Calculated properties

the Zr4CuSe4S4 (001) surface in F-43m, cubic (d_slab = 15.6 Å) was studied in HSEsol, where its work function equals 4.60 eV. the LaNiSi2 (11-20) surface in R-3m, rhombohedral (d_slab = 5.9 Å) was studied in AM05, where its work function equals 3.32 eV. the Mo2GaC (11-20) surface in R3m, rhombohedral (d_slab = 6.0 Å) was studied in DFT-r2SCAN, where its work function equals 3.91 eV. Within DFT-HSE06, a thin (11-20)-oriented layer of Zr2InN (around 10 Å in thickness, indices relative to the ordered structure's axes, outermost In exchanged for Bi) is found to have a work function of 3.29 eV. Within DFT-r2SCAN, the MgPd2As (001) surface in Pnma, orthorhombic (d_slab = 11.2 Å) is found to have a work function of 4.50 eV. Within DFT-PBEsol, the (010) surface of NbPd2 in Immm (7.8 Å film) is found to have a work function of 4.48 eV. the LaYNiCu (110) surface in F-43m, cubic (d_slab = 9.8 Å) was studied in DFT-PBEsol, where its work function equals 2.87 eV. Within DFT (LDA), the (110) surface of ScV2 in I4/mmm (4.5 Å film) is found to have a work function of 2.85 eV. Within DFT-PBEsol, the CaNbIr2Al (100) surface in I-4m2, tetragonal (d_slab = 4.1 Å) is found to have a work function of 3.82 eV. the Mg4Ga2N (110) surface in I41/amd, tetragonal (d_slab = 7.5 Å) was studied in mBEEF, where its work function equals 3.79 eV. Within HLE16, the Vac_Sn× defect in a sheet of SnZnTe2 (simulation box of 36 atoms) (remark: doubtful) is found to have a work function of 7.11 eV. the Cu5Sn (100) surface in Cmmm, orthorhombic (d_slab = 3.8 Å) was studied in DFT-HSE06, where its work function equals 4.18 eV. The (010) surface of MgHf5N6 in C2/m (14.2 Å film) was studied in DFT-PBEsol, where its work function equals 3.20 eV. Within AM05, the Co2Pt3Cu (101) surface in P4/mmm, tetragonal (d_slab = 7.8 Å) is found to have a work function of 4.65 eV. the SrCu4Ga4 (101) surface in I4/m, tetragonal (d_slab = 7.9 Å) was studied in DFT-r2SCAN, where its work function equals 4.40 eV. Within mBEEF, the NbFeNiGa (100) surface in I-4m2, tetragonal (d_slab = 3.8 Å) is found to have a work function of 4.03 eV.